DFT results

## Pb3S2Se (space group #71)
DFT-PBEsol results
cell parameter a: 4.218 Å
cell length b: 5.978 Å
c-axis length: 12.66 Å
ρ: 7.954 g/cc
average distance from each atom to its closest neighbor: 2.955 Å
minimum interatomic distance: 2.944 Å

## gray As (space group R-3m), sheet, 1 layer
DFT (LDA) results
theoretical VBM–CBM gap: 1.44 eV
observed: bulk As (grey amorphous): band gap 1.2 eV (300 K)

## 4H-SiC (space group P63mc), (10-10) surface, 8.0 Å film, hydrogen-capped
PET-OMAD-S (machine-learned potential) results
surface energy referenced to the bulk and molecular H2: -0.030 J m-2

## In5P2As2Sb (space group Imm2)
DFT-PBE results
remark: doubtful
Voigt–Reuss–Hill shear modulus: 25.79 GPa
aggregate Young's modulus Y (VRH): 65.82 GPa
Poisson's ratio from the Hill-averaged bulk and shear moduli: 0.276
empirically estimated Vickers hardness: 3.894 GPa
longitudinal wave speed cL in a polycrystal: 4.042 km/s
shear sound speed (polycrystalline): 2.248 km/s